First-principles data

* Nb<sub>2</sub>WGe<sub>6</sub> (C222): AM05 (remark: doubtful: it includes the strain energy of another functional's geometry) E<sub>f</sub> -0.30 eV atom⁻¹
* V2CAs2 (R-3m): r2SCAN+D3(BJ) cell length a 2.966 angstrom, cell parameter along the c axis 28.66 angstrom, volumetric mass density 6.018 g/cm³, mean nearest-neighbor separation 2.251 angstrom, avg. interlayer spacing 9.554 angstrom
* TaMo5Ir6 (Pmm2): DFT (r2SCAN) calculated band-gap energy 0.00 eV
* TlO4Br (Pnma), (001) surface, 11.4 Å film: MS0 IP 7.76 eV
* V<sub>8</sub>GaC<sub>4</sub> (P-1), Va<sub>V</sub><sup>0</sup> defect (site 2 of 4), 26-atom cell: r2SCAN+SOC average DOS within approximately ±0.4 eV of the Fermi level 0.608 states/eV per atom
* (100) Nb<sub>8</sub>Ir surface (I4/mmm), 19.4 Å film: hybrid DFT (HSE06) average DOS within approximately ±0.2 eV of the Fermi level 0.729 states/eV per atom
* FeCo<sub>4</sub>NiPd<sub>2</sub> (Cm): BEEF-vdW (remark: doubtful: it includes the strain energy of another functional's geometry) E<sub>f</sub> 0.08 eV atom⁻¹
* HfTaW2Si2 (Fmm2), neutral Ta-on-W antisite, 36-atom cell: DFT-PBEsol average DOS within approximately ±0.4 eV of the Fermi level 0.653 states/eV per atom
* NbRuCoAg (Pmmm), Pt<sub>Ru</sub> defect, 25% Pt: DFT-PBEsol average DOS within approximately ±0.4 eV of the Fermi level 0.700 states/eV per atom, net spin magnetisation per cell 1.12 μB, highest spin moment of any atom 0.344 μB
* (100) LiBa<sub>2</sub>AlS<sub>4</sub> surface (P2<sub>1</sub>/m), 13.7 Å film: optB88-vdW electron affinity 3.48 eV
* SrCa<sub>3</sub>Pd<sub>4</sub> (P4/mmm), v<sub>Sr</sub><sup>0</sup> defect, 32-atom cell, from the pure elements: PET-MAD-S 1.6 (machine-learned potential) energy of formation 2.49 eV
* (100) TaMo surface (C2/m), 7.9 Å film: MS0 work function 3.86 eV
* IrSn2 (Fm-3m), (311) surface, 7.7 Å film: DFT-PBEsol work function 4.60 eV
* tritin tetraoxide (P2<sub>1</sub>/c), 2D slab, 1 layer: HSEsol IP 5.90 eV
* CsCl-type rhodium aluminide, Nb<sub>Al</sub> defect, 1 in 16: r2SCAN+D3(BJ)-ATM substitution energy E<sub>sub</sub> 2.33 eV
* (100) Co<sub>3</sub>PdNi<sub>3</sub> surface (I4mm), 3.8 Å film: DFT (r2SCAN) net spin moment 1.30 μB per atom